Simulation summary

1. K2Te (Fm-3m), (111) surface, 9.5 Å film: HSE06@PBE calculated minimum vertical band gap 2.793 eV
2. orthorhombic SnTe4W (110) (Imma), 8.4 Å thick film: DFT-PBEsol surface energy 0.2 J m⁻²
3. zinc-blende ZnSe, neutral interstitial oxygen atom, 32 atoms/cell: DFT-PBE largest displacement of a host atom 0.742 Å
4. Cd2HgZnS4 (P3m1): MACE-MPA-0 (machine-learned potential) bulk modulus B0 52 GPa
5. Ni2Ga3 (P-3m1), (0001) surface, 9.8 Å film: DFT-PBE electron work function 4.3 eV
6. ZB indium(III) phosphide: AM05 longitudinal wave velocity of the polycrystalline aggregate 4.802 km s⁻¹, vt (polycrystal) 2.645 km s⁻¹, elastic Debye temperature θD 296.4 K [lab value: longitudinal speed of sound = 5.16 km/s, transverse speed of sound = 3.1 km/s (zincblende, 300 K), Debye temperature = 425 K (quoted as acoustic-phonon Debye temperature, approximate)]
7. tetragonal O6SnSr2Ti (100) (I4/m), 11.2 Å thick film: WC (remark: doubtful: it includes the strain energy of another functional's geometry) surface energy 1.2 J m⁻²
8. tetragonal AsCuMg (P4/nmm), arsenic-site selenium, 1/8 substitution: PBE+D3(BJ) N(E) within ~0.4 eV of EF 0.122 states/eV per atom
9. Ge4SnSiN8 (P1), neutral N vacancy (site 2 of 8), 28-atom cell, from the pure elements: r²SCAN+D3(BJ) (remark: doubtful: it includes the strain energy of another functional's geometry) E_f 2.8 eV
10. trigonal B2PSb (11-20) (P3m1), 8.7 Å thick film: DFT (r2SCAN) valence band maximum below the vacuum level 5.0 eV
11. trigonal ordered Mg0.5Zn0.5Se (P3m1), selenium-site bromine (next to 1 Mg and 3 Zn), -0.8% (0001) epitaxial strain, dopant fraction 1/18: RPBE (remark: doubtful: it includes the strain energy of another functional's geometry) energy of substitution 1.6 eV
12. orthorhombic HfMoSi (Pnma): DFT-PBEsol atomic volume 16 A^3/atom